First-principles data

1. Te2As2S, Sb_Te defect (site 1 of 2) in a sheet, 1 out of 12: DFT (PBEsol) (remark: doubtful) calculated gap between filled and empty levels 0.000 eV